Simulation summary

At the hybrid DFT (HSE06) level, BaAl₂ZrO₆ (R32, #155) shows a calculated lowest direct bandgap of 4.657 eV and a reciprocal of the direction-averaged inverse hole effective mass of 0.990 m_e. At the r2SCAN+D3(BJ) level, Ag₂Zn₂AlGaSe₆ (P1, #1) ([010] axis strained by -4.5%, remaining dimensions unchanged) shows a calculated lowest direct bandgap of 1.046 eV. At the DD-r2SCANH level, KHS (Pmc2₁, #26) shows a calculated lowest direct bandgap of 6.229 eV. At the mBEEF level, Mg₂SeS (P4̄m2, #115) ([100] axis strained by -3%, remaining dimensions unchanged) shows a calculated lowest direct bandgap of 3.909 eV. According to DFT (LDA), C10H6As4Se4 (Fmmm) has a calculated lowest direct bandgap of 0.315 eV. At the HISS level, C9H11ClN2O (P-1) (at 1.5 GPa) shows a calculated lowest direct bandgap of 3.874 eV. According to PBE0, ZnSiSbAs (I2₁2₁2₁, #24) has a calculated lowest direct bandgap of 1.629 eV. According to r2SCANh, K₂Au₂HfTe₄ (C222, #21) has a calculated lowest direct bandgap of 1.588 eV and a median optical transition energy of 4.318 eV. At the evGW@r2SCAN level, KAgHgS₂ (C2/m, #12) ((010)-plane biaxial strain: +3%, cell clamped out of plane) shows a calculated lowest direct bandgap of 1.111 eV. According to hybrid DFT (HSE06), Ba₂ZrGeO₆ (P4/mmm, #123) has a calculated lowest direct bandgap of 5.026 eV and a median optical transition energy of 10.98 eV. At the EV93 level, BaCaAl4O8 (Pm) (-0.75% biaxial strain in the (100) plane) shows a calculated lowest direct bandgap of 4.940 eV. At the HSE06+D3 level, HfSnS₄ (C2/m, #12) (ε_biax = +1.5% in the (100) plane) shows a calculated lowest direct bandgap of 1.516 eV, an E_strain of 4.862 meV/atom and a half-trace of the in-plane stress tensor (compression negative) of 2.215 GPa. At the TM level, MgHgGe₂P₄ (I4̄, #82) (under uniaxial strain of -1.2% in the [001] direction) shows a calculated lowest direct bandgap of 1.253 eV. At the hybrid DFT (HSE06) level, FrKNaSb (P3̄m1, #164) (lattice parameters set to FrRbNaSb values) shows a calculated lowest direct bandgap of 0.640 eV, a Voigt–Reuss–Hill shear modulus of 4.82 GPa, a Hill-averaged Young's modulus of 11.35 GPa, a C11 of 23.82 GPa, a C12 of 6.46 GPa and a C13 of 4.16 GPa. At the RS-DDH level, CsNa2SbSe4 (I-42m) shows a calculated lowest direct bandgap of 3.007 eV. At the mTASK level, LuSbO4 (P2/c) (on the lattice of LuBiO4) shows a calculated lowest direct bandgap of 3.199 eV. According to DFT-PBEsol, Mg₅HgO₆ (C2/m, #12) has a calculated lowest direct bandgap of 1.860 eV. According to evGW@r2SCAN, cubic K₃AlF₆ ((001)-plane biaxial strain: +2%, cell clamped out of plane) has a calculated lowest direct bandgap of 11.65 eV. According to HSEsol, C₁₈H₁₄O₂S₂ (P1̄, #2) has a calculated lowest direct bandgap of 1.605 eV. According to hybrid DFT (HSE06), HfZrSn₂S₄Se₄ (C2/m, #12) has a calculated lowest direct bandgap of 0.770 eV. At the mBEEF level, C₆H₅NO₂ (P1̄, #2) (at p = 1 GPa) shows a calculated lowest direct bandgap of 3.577 eV. At the DFT-PBEsol level, an ultrathin sheet of PbFI (-1% in-plane uniaxial strain perpendicular to the shortest lattice vector) shows a calculated lowest direct bandgap of 2.696 eV. According to DFT (LDA), Ba₃MgTa₂S₉ (P3̄m1, #164) has a calculated lowest direct bandgap of 0.572 eV. According to WC, LiAgC₂ (P6̄m2, #187) has a calculated lowest direct bandgap of 2.014 eV.